Within LAK on r2SCAN geometries, an O atom (bonded to 3 Ga; 2.97 Å from the defect) at an O vacancy (charge +2; the missing O was bonded to 3 Ga; nearest metals Ga at 2.1 Å, Ga at 2.1 Å, Ga at 2.6 Å, Ga at 2.8 Å and Zn at 2.9 Å) in a-Ga-Zn-O (cation ratio Ga:Zn = 2:1) (remark: such values missed their lab check; a learned potential made the glass) is found to have an oxygen-17 quadrupolar coupling C_Q of 5.44 MHz.

Within RPBE, Co diffusion along the coincidence interface of Cu(111) with N-terminated wurtzite AlN(000-1) (lattices matched 13:9 by surface cells, in-plane rotation 13.9°, AlN lattice strained to fit by -2.2% and -2.2%) (remark: the same calculation in r2SCAN missed its lab check; an idealized interface; may depend on the cell's width; the cell's two interfaces act on each other across the thin layer) is found to have a cobalt interstitial or interstitialcy migration barrier in the [-101] direction of 0.68 eV and a cobalt interstitial or interstitialcy migration barrier in the [1-21] direction of 0.68 eV.

Within PBEsol ΔSCF on HSE06 geometries, an O atom (bonded to 4 La at 2.25 to 3.14 Å; 6.3 Å from the defect's centre; 4.9 Å into the amorphous La2O3 from the other interface) at an O vacancy (charge +1; spin moment 1 μB; 3.5 Å into the amorphous La2O3 from the interface) in a stack of amorphous HfO2 capped with amorphous La2O3 (remark: atoms' shifts narrowly missed their lab check; one small model of the interface; the mean of any spin-split line) is found to have an O 1s chemical shift relative to the same atom in the absence of the defect of 0.07 eV.

Within r2SCAN+rVV10, single Sr atom on unsupported 1H-phase MoSe2 monolayer with a Mo vacancy and three of the Se atoms bonded to it also missing, cut from the upper face (where the adatom comes to rest after approaching the upper face) is found to have a Bader charge on the Sr atom of 1.52 e, a Sr magnetic moment (Hirshfeld) of 0.00 μB, a total spin magnetic moment of 0.0 μB, a shortest Sr–Se interatomic distance of 3.13 Å and a shortest Sr–Mo interatomic distance of 3.28 Å.

gaseous Ru(SiHCl2)(acac)(CO)2 (acac: acetylacetonate) was studied in ωB97X-D3(BJ), where its electric dipole magnitude equals 3.70 D.

The etch step (*O)2(*SiCl)SiCl + Cl(g) → (*O)2SiCl2 + *SiCl• (Cl• breaking the Si-Si dimer bond; O inserted in two of its back bonds) on Si(100)-(2×1), with one Cl on each dimer atom (1.18 nm² cell) was studied in transition-state theory on HSE06-D3(BJ)//r2SCAN+rVV10 (remark: this method missed its lab check on barriers; a lower path may exist; its electronic state is in doubt; semilocal DFT tends to lower or remove radicals' barriers; without the halogen atom's spin-orbit coupling), where its log10 of the gas-surface reaction rate per open site in s⁻¹ at 1 Torr and 25 °C, gas phase as the initial state equals -1.1, its log10 of the gas-surface reaction rate per open site in s⁻¹ at 1 Torr and 250 °C, gas phase as the initial state equals 1.2 and its log10 of the gas-surface reaction rate per open site in s⁻¹ at 1 Torr and 600 °C, gas phase as the initial state equals 2.5.

polar o-Hf0.5Zr0.5O2 with 12.5% of the cations replaced by Ga and 3.12% of the O sites left vacant as compensation (in-plane lattice fixed to the polar phase's (111) plane at 0% biaxial strain, most stable orientation of this phase, one Hf14Zr14Ga4O62 special quasirandom structure) was studied in r2SCAN+rVV10, where its effective coordination number of O equals 3.2 and its d_mean(O), bond length equals 2.102 Å.

Within hybrid DFT (HSE06), the point defect Cd_{Ga} in monoclinic gallium oxide (gallium site having 6 oxygen neighbours, mean distance 2.00 Å, excess of spin-up over spin-down worth 1 μB at charge 0 and 0 μB at charge -1) is found to have an E(0/-) - E_VBM of 0.93 eV and an E_CBM - E(0/-) of 3.28 eV.

Within PBEsol ΔSCF on HSE06 geometries, a Si atom (bonded to 1 O at 1.68 Å, 2 Si at 2.34 to 2.46 Å and 1 Ge at 2.44 Å; 1.4 Å from the defect's centre; 0.9 Å into the amorphous SiO2 from the interface) at an O vacancy (charge 0; 1.8 Å into the amorphous SiO2 from the interface) in a stack of SiO2 on Si0.75Ge0.25(001) strained to Si (remark: atoms' shifts narrowly missed their lab check; one small model of the interface; the alloy is an ordered stand-in; the frozen core made Si's shifts 12% too large in test molecules) is found to have a Si 2p chemical shift relative to the same atom in the absence of the defect of -0.59 eV, a ΔEB^initial(Si 2p) vs. the same atom without the defect of -0.27 eV and a final-state component of the Si 2p CLS vs. the same atom in the defect-free cell of -0.32 eV.

Within optB86b-vdW on r2SCAN geometries, vacancy-assisted Pd migration in TiSi2 (titanium disilicide) [#63] (on the Ti site, paired with a V_Ti, axes a < c < b) (remark: the same calculation in r2SCAN missed its lab check) is found to have a diffusion activation energy at constant vacancy concentration of 3.75 eV.

Within LAK on r2SCAN geometries, an O atom (of a hydroxyl; neighbours Ga at 1.88 Å (which has 4 O), In at 2.17 Å (5 O); H at 0.983 Å; 0.98 Å from the defect) at an O vacancy holding two H (charge +2; as one H on metal and a hydroxyl; the missing O was bonded to 1 In and 2 Ga; nearest metals Ga at 1.9 Å, In at 1.9 Å, Ga at 3.1 Å, Ga at 3.2 Å and Ga at 3.6 Å) in amorphous In-Ga-Zn oxide (In:Ga:Zn = 2:3:1) (remark: such values missed their lab check; a learned potential made the glass; includes a lasting rearrangement of the glass) is found to have an oxygen-17 quadrupolar coupling C_Q of 7.08 MHz and an asymmetry ηQ of the quadrupole coupling tensor of 0.67.

Cl diffusion along the Σ17 (530)[001] symmetric tilt grain boundary in bcc Mo was studied in RPBE (remark: the same calculation in r2SCAN missed its lab check), where its activation enthalpy of diffusion in the [001] direction, including any defect formation enthalpy equals 1.47 eV, its activation enthalpy of diffusion in the [3-50] direction, including any defect formation enthalpy equals 2.16 eV, its activation energy in the easiest direction minus the bulk value equals -1.52 eV and its activation energy in the easiest direction minus the bulk value, plus the segregation energy equals -3.29 eV.

the reaction Ru(MeCp)2* → Ru(MeCp)* + (MeCp)* on Ru(0001) precovered with 7.5 CO per nm² (1.59 nm² cell) was studied in harmonic transition-state theory on RPBE//rev-vdW-DF2 (remark: any barrier to entering the layer is left out; may be too fast, as any rise to the separated fragments isn't counted), where its common logarithm of the reaction probability per surface collision from the gas phase at 300 °C, layer blocking not included equals -31.9.

Within RPBE on r2SCAN geometries, vacancy-assisted Fe migration in Ta2N (ditantalum nitride) [#162] (substitutional on the Ta site, paired with a Ta vacancy, chemical potentials limited by the elemental phases or spontaneous vacancy formation, competing compounds neglected) (remark: the same calculation in r2SCAN missed its lab check; diffusion in real samples may be far faster) is found to have an Ea for diffusion, equilibrium cv, Ta-rich of 4.97 eV and an Ea for diffusion, equilibrium cv, N-rich of 3.80 eV.

the reaction Al(N(CH3)2)2(dmap)* → Al(N(CH3)2)2* + dmap* on Al-terminated Ni2Al3(10-11) (dmap: 1-dimethylamino-2-propoxide) was studied in rev-vdW-DF2 (remark: this method puts whole depositions too far uphill), where its reaction energy for separately adsorbed reactants and products equals -0.18 eV.

Ru on Ti's site in tetragonal SrTiO3 [I4/mcm] (net spin 1 μB at charge -1 and 0 μB at charge -2) was studied in hybrid DFT (HSE06) (remark: depends on the cell's size; may include a distortion of the host itself), where its mass-weighted atomic displacement between the relaxed -1 and -2 charge states equals 1.44 amu^½ Å and its peak atomic displacement for the -1/-2 charge-state pair equals 0.06 Å.